Simulation summary

Task: estimate the r2SCAN+rVV10 result for SiMe3(NEt2) adsorbed on bare Mo(110) (coverage 0.89 per nm², intact).
Answer: shortest bond from adsorbate N to surface Mo 2.62 angstrom, largest change in silicon-nitrogen bond length on adsorption 0.088 angstrom, largest change in carbon-nitrogen bond length on adsorption 0.034 angstrom and largest change in carbon-hydrogen bond length on adsorption 0.027 angstrom